the reaction Al(iPr-amd)(CH3)2* → Al(CH3)2* + iPr-amd* on Al/Ni-terminated NiAl(110), iPr-amd: N,N'-diisopropylacetamidinate
functional: r2SCAN+rVV10//rev-vdW-DF2
remark: this method puts whole depositions too far uphill
reaction energy with each species adsorbed separately: -0.37 eV

CHOH* → CH* + OH* on Al-terminated RuAl(100)
functional: rev-vdW-DF2
remark: not checked against measurements
reaction energy with each species adsorbed separately: -1.39 eV

H-transfer step from adsorbed CH3C(C)C(CH2)CH3 to the Ru(10-15) surface, CH3C(C)C(CH2)CH3* → CH3C(CH2)C(C)CH2* + H*
functional: RPBE//rev-vdW-DF2
remark: not checked against measurements
reaction energy with each species adsorbed separately: -0.43 eV

a-SiO2 with a surface OH coverage of 4.1 per nm², reaction O-H* + SiPh(OMe)3 → O-SiPh(OMe)2* + MeOH (SiPh(OMe)3 = trimethoxy(phenyl)silane), 1.45 nm² supercell
functional: HSE06-D3(BJ)//r2SCAN+rVV10
remark: not checked against measurements; one patch of a glass that a learned potential made; the slab has a lower form
reaction energy before product desorption, relative to the separated reactants: -1.60 eV
reaction energy between isolated reactants and isolated products: -1.11 eV
energy cost of desorbing the volatile by-product: 0.49 eV

amorphous MoO3 with 4.1 OH per nm² (a model of molybdenum's native oxide), reaction [C4H9S]* + HfCl4 → Cl* + [C4H9S]HfCl3 at a full inhibitor layer of butanethiol (bound by BuSH + OH* → C4H9S* + H2O; 4.1 per nm²), 1.46 nm² cell
functional: optB88-vdW//r2SCAN+rVV10
remark: not checked against measurements; one patch of a glass that a learned potential made; the separated products may be too high
reaction energy between isolated reactants and isolated products: 1.10 eV

H-transfer step from adsorbed CH2CH to the Rh(111) surface, CH2CH* → C2H2* + H*
functional: RPBE//rev-vdW-DF2
remark: not checked against measurements
reaction energy with each species adsorbed separately: -0.35 eV

SiFI2(a) → SiFI(a) + I(a) on CoSi(100)-Co/Si
functional: r2SCAN+rVV10//rev-vdW-DF2
remark: not checked against measurements; the slab's lower magnetic state isn't used
reaction energy with each species adsorbed separately: -0.07 eV

organosilicate glass (SiCOH) with CH2 as a quarter of its bridges (modelled as Si32C16O48H32), reaction Si-C + H2O → Si-OH + H-C of one molecule with one Si-C bond, mean over 3 typical bonds
functional: r2SCAN on r2SCAN+rVV10 geometries
remark: the same calculation in r2SCAN+rVV10 missed its lab check on reaction energies; the glass is a bond-switching model
energy of reaction from the separated gas molecule and glass, negative when energetically favored: -0.16 eV

H-transfer step from adsorbed NH3 to the Mo(110) surface, NH3* → NH2* + H*
functional: rev-vdW-DF2
remark: not checked against measurements
reaction energy with each species adsorbed separately: -0.83 eV

Cl-terminated Si0.5Ge0.5(100)-(2×1) surface with one Cl per dimer atom, etch step (*Si)SiCl3 + Cl2(g) → *SiCl + SiCl4(g) (Cl2 breaking the last Si-Si back bond; once the site has reacted with 2 Cl2), 1.22 nm² surface cell
functional: RPBE//r2SCAN+rVV10
remark: not checked against measurements; includes the strain of a crowded layer; one random arrangement of the alloy
ΔE (separated reactants → separated products): -5.31 eV

the reaction CH2CC* → CH2* + C2* on N-terminated ε-TaN(10-11)
functional: RPBE//rev-vdW-DF2
remark: not checked against measurements
reaction energy with each species adsorbed separately: 0.12 eV

Si(100)-(2×1) with Cl-Si-Si-Cl surface dimers (one Cl per dimer atom), reaction SiH3Cl → SiH3* + Cl* (opening one of the surface's Si-Si bonds), 1.18 nm² supercell
functional: ωB97M-V//r2SCAN+rVV10
remark: not checked against measurements
reaction energy before product desorption, relative to the separated reactants: 1.41 eV

H-transfer step from adsorbed CH3C(CH3)OH to the W(110) surface, CH3C(CH3)OH* → CH3C(CH3)O* + H*
functional: rev-vdW-DF2
remark: not checked against measurements
reaction energy with each species adsorbed separately: -1.33 eV

reaction Al(Cp)* → Al* + (Cp)* on Al-terminated Al3Ti(110)
functional: rev-vdW-DF2
remark: this method puts whole depositions too far uphill
reaction energy with each species adsorbed separately: 0.42 eV

surface step Al(CH2CHCH2)(N(CH3)2)* → Al(CH2CHCH2)* + N(CH3)2* on the Al/Rh-terminated RhAl(110) surface
functional: rev-vdW-DF2
remark: this method puts whole depositions too far uphill
reaction energy with each species adsorbed separately: 0.65 eV

SiH3N(C(CH3)(NCH(CH3)2))(CH(CH3)2)* → SiH2N(C(CH3)(NCH(CH3)2))(CH(CH3)2)* + H* on the Ni-terminated δ-Ni2Si(100) surface (axes b < a < c)
functional: optB88-vdW//rev-vdW-DF2
remark: not checked against measurements
reaction energy with each species adsorbed separately: -0.22 eV